DFT results

crystal & symmetry & case & theory & result & experimental value \\
\hline
LiCuAl2S4 & Pc & - & HSE06 hybrid DFT & calculated direct gap E$_g$^dir 3.97 eV & - \\
CsAsSeS5 & P1 & - & r2SCAN+rVV10 & calculated density 3.13 g/cc; E$_{hull}$ (compound itself excluded from the hull) 24 meV per atom; atomisation energy per atom 3.14 eV/atom & - \\
NbCu$_2$Au$_{15}$In$_2$ & C2/m, No. 12 & (10-1) surface & r2SCAN meta-GGA & surface energy 1.0 J m-2 & - \\
Y$_7$CdGa$_{16}$ & P6/mmm, No. 191 & (11-22) surface & r2SCAN meta-GGA & surface energy 1.1 J m-2 & - \\
BeSnO$_3$ & R-3c, No. 167 & - & r2SCAN meta-GGA & compression modulus 210 GPa & - \\
FeCoSi$_2$ & Fm-3m, No. 225 & - & r2SCAN meta-GGA & calculated density 6.86 g/cc; E$_{hull}$ (compound itself excluded from the hull) 105 meV per atom; atomisation energy per atom 4.97 eV/atom; DOS at E$_F$ 0.33 per eV per atom & - \\
Cu2InO4 & I41/a & - & r2SCAN+U+rVV10 & largest atom-resolved magnetic moment 0.63 μB; J$_s$ 0.00 T & - \\
tetragonal perovskite SrSnO$_3$ & - & - & r2SCAN meta-GGA & calculated density 6.38 g/cc; E$_{hull}$ (compound itself excluded from the hull) 7 meV per atom; atomisation energy per atom 5.19 eV/atom & SrSnO3 (perovskite, Pnma): density 6.434 g/cm³ (from unit-cell volume) \\